Computed values

When LaScP (lanthanum scandium phosphide) (I4/mmm) is calculated with vdW-DF-cx, the min. optical phonon freq. at Γ (imag. as negative) is 91.61 1/cm.

When La$_{6}$IrO$_{12}$ (lanthanum iridium oxide) (R$\bar{3}$) (+2.4% uniaxial deformation along [0001]) is calculated with r2SCAN, the min. optical phonon freq. at Γ (imag. as negative) is 83.88 1/cm.

We ran PBEsol on Y$_{3}$LuB$_{4}$ (yttrium lutetium boride) (Cm) and found that its min. optical phonon freq. at Γ (imag. as negative) is 115.8 1/cm.

When SnSSe (Pmn2$_{1}$) is calculated with r2SCAN+D3(BJ), the min. optical phonon freq. at Γ (imag. as negative) is 23.20 1/cm.

When Ta$_{2}$NbCN$_{2}$ (Pm) is calculated with r2SCAN, the min. optical phonon freq. at Γ (imag. as negative) is 132.8 1/cm.

When intermetallic BaTiIrIn (F$\bar{4}$3m) is calculated with N12, the min. optical phonon freq. at Γ (imag. as negative) is 63.68 1/cm.

When Ga$_{3}$BP$_{4}$ (R3m) is calculated with GFN1-xTB (tight binding), the min. optical phonon freq. at Γ (imag. as negative) is 59.76 1/cm.

When Pb3MoO6 (R-3) (on the lattice of Ca3MoO6) is calculated with HSE06, the min. optical phonon freq. at Γ (imag. as negative) is -69.80 1/cm.

When GeBi2Te4 (R-3m) is calculated with GFN1-xTB (tight binding), the min. optical phonon freq. at Γ (imag. as negative) is -149.2 1/cm.

When ordered Sn$_{0.125}$Ge$_{0.125}$Si$_{0.75}$ (Pmm2) ([010]–[001] shear strain: +4.5%) is calculated with GFN1-xTB (tight binding), the min. optical phonon freq. at Γ (imag. as negative) is 49.40 1/cm.

When WO$_{2}$ (tungsten oxide) (R3m) is calculated with SevenNet-0+D3(BJ) (machine-learned potential), the min. optical phonon freq. at Γ (imag. as negative) is 271.4 1/cm.

We ran PET-OMAD-S (machine-learned potential) on BaNiS$_{3}$ (barium nickel sulfide) (P6$_{3}$/mmc) and found that its min. optical phonon freq. at Γ (imag. as negative) is 37.36 1/cm.